formula & space group & system & functional & remark & result \\
\hline
SiTe$_{2}$ & I$\bar{4}$2d & - & DFT (r2SCAN) & doubtful: two programs disagree under PBEsol & coefficient of linear expansion at 300 K averaged over the three principal axes 9.196 ×10⁻⁶ K⁻¹; Grüneisen constant γ at 300 K 0.425 \\
ZnGePAs & R3m & - & DFT-PBEsol & - & lowest zone-center optical phonon frequency (negative if imaginary) 64.32 1/cm \\
GeSi5 & Imm2 & - & Tersoff (force field) & - & volume 20.4 Å^3/atom \\
InGeSb & Cm & in the InGeBi lattice & hybrid DFT (HSE06) & - & calculated energy band gap 0.00 eV \\